MACE-MPA-0 (machine-learned potential) run on monoclinic LiCdGa2 (P2/m) (remark: without LO-TO splitting) finished: maximum zone-center phonon frequency (no LO-TO splitting) = 296 cm⁻¹